[r2SCAN+rVV10] orthorhombic MgCoSb2 (magnesium cobalt antimonide) (space group No. 62): density = 6.73 g/cc, decomposition energy (negative if stable) = 149 meV atom⁻¹, atomization energy per atom = 3.22 eV atom⁻¹, electronic density of states at the Fermi level N(EF) = 0.44 per eV per atom
[DFT-r2SCAN] SrYGaTe4 (space group P-1): density = 4.89 g/cc, decomposition energy (negative if stable) = 71 meV atom⁻¹, atomization energy per atom = 3.82 eV atom⁻¹
[r2SCAN+rVV10] orthorhombic CuNi4Se5 (copper nickel selenide) (space group No. 63): density = 7.22 g/cc, decomposition energy (negative if stable) = 37 meV atom⁻¹, atomization energy per atom = 4.03 eV atom⁻¹, electronic density of states at the Fermi level N(EF) = 0.40 per eV per atom
[r2SCAN+rVV10] monoclinic ScIr2O7 (scandium iridium oxide) (space group No. 14), ISPIN = 1: density = 8.06 g/cc, atomization energy per atom = 5.40 eV atom⁻¹, electronic density of states at the Fermi level N(EF) = 0.485 per eV per atom
[DFT-r2SCAN] orthorhombic PbIn2S4 (lead indium sulfide) (space group No. 62): density = 5.93 g/cc, decomposition energy (negative if stable) = -4 meV atom⁻¹, atomization energy per atom = 3.52 eV atom⁻¹; vs experiment: PbIn2S4 (monoclinic): density 5.5 g/cm³
[r2SCAN+rVV10] rhombohedral C2N4Zr (space group No. 161): density = 4.42 g/cc, decomposition energy (negative if stable) = 67 meV atom⁻¹, atomization energy per atom = 6.41 eV atom⁻¹
[r2SCAN+U+rVV10] orthorhombic NiPd2F6 (nickel palladium fluoride) (space group No. 61): density = 6.15 g/cc, decomposition energy (negative if stable) = 14 meV atom⁻¹
[DFT-r2SCAN] trigonal Ni-Ir compound Ni11Ir (space group No. 164): density = 10.50 g/cc, decomposition energy (negative if stable) = 47 meV atom⁻¹, atomization energy per atom = 4.82 eV atom⁻¹, electronic density of states at the Fermi level N(EF) = 1.21 per eV per atom
[DFT-r2SCAN] tetragonal Y2HfSi (yttrium hafnium silicide) (space group No. 139): density = 6.14 g/cc, decomposition energy (negative if stable) = 309 meV atom⁻¹, atomization energy per atom = 5.07 eV atom⁻¹, electronic density of states at the Fermi level N(EF) = 0.47 per eV per atom
[DFT-r2SCAN] orthorhombic VCr2P3 (vanadium chromium phosphide) (space group No. 62), ISPIN = 1: density = 5.53 g/cc, atomization energy per atom = 4.21 eV atom⁻¹, electronic density of states at the Fermi level N(EF) = 0.849 per eV per atom
[DFT-r2SCAN] orthorhombic Cu-Sn compound Cu3Sn (space group No. 63): density = 9.15 g/cc, decomposition energy (negative if stable) = 30 meV atom⁻¹, atomization energy per atom = 3.71 eV atom⁻¹, electronic density of states at the Fermi level N(EF) = 0.23 per eV per atom; vs experiment: Cu3Sn (orthorhombic Cu3Ti type, Pmmn): density 8.9 g/cm³
[r2SCAN+rVV10] alpha-V2O5 (space group Pmmn): density = 3.50 g/cc, atomization energy per atom = 5.94 eV atom⁻¹; vs experiment: density 3.4 g/cm³ (α), cohesive energy 5.6292 eV per atom (0 K)